Calculated properties

SrGe3Si4 [P-3m1]
functional: DFT-r2SCAN
density: 3.85 g/cm³
cohesive energy: 4.17 eV/atom
states at Fermi level: 0.016 per eV per atom

Sr₂Te₅Cl₂ [Cmcm]
functional: r2SCAN+rVV10
net moment: 0.00 μB/atom

HgTa₂O₆ [Pbcn]
functional: DFT-r2SCAN
volume: 13.0 Å³/atom

Na₅C₄S₂ [Immm]
functional: DFT-r2SCAN
net moment: 0.00 μB/atom

LiSrAlF6 [P-31c]
functional: DD-r2SCANH with spin-orbit coupling
excess of the least direct gap over the band gap by DD-r2SCANH: 0.03 eV

MgAl₂SiO₆(101̄1) surface [R3]
functional: DFT-r2SCAN
surface energy: 1.85 J/m2

CrB₄O₆N [P6₃/m]
functional: r2SCAN+U
bulk modulus: 160 GPa

SrZrSb [P4/nmm], spin-orbit: if heavy
functional: Ziman's formula (on r2SCAN's electron-phonon coupling, with PBEsol's spin-orbit correction)
rise of the phonon-limited resistivity with temperature at 300 K in r2SCAN, with any correction for spin-orbit coupling: 0.355 % per K

YTh₃C₂As₂ [R3̄m], spin-orbit: if heavy
functional: the bands' velocities (r2SCAN, with PBEsol's spin-orbit correction)
plasma energy in r2SCAN, with any correction for spin-orbit coupling: 2.56 eV

KLi₂Al₃AsP₃(103) surface [Imm2]
functional: r2SCAN+rVV10
remark: may be polar
surface energy: 0.79 J/m2

Fe₃CoSi₄ [P2₁]
functional: DFT-r2SCAN
remark: the magnetic order is undecided
net moment: 0.13 μB/atom

6H-GaP
functional: DFT-HSE06
calculated least direct gap: 2.38 eV
calculated band gap with spin-orbit coupling: 2.20 eV
experiment: GaP (F-43m): smallest direct gap = 2.8 eV, band gap = 2.24 eV (300 K)